formula & space group & functional & mean atomic volume at 100 K by SCPH with an r²SCAN-corrected machine-learned force field [Å^3/atom] & anharmonicity score σ^A at 100 K from SCPH using an r2SCAN-corrected MLIP \\
\hline
Cd₂Pr & P6/mmm, #191 & self-consistent phonons (a learned potential corrected by r²SCAN, on DFT's structure as the potential relaxed it when warm) & 26.33 & 0.16 \\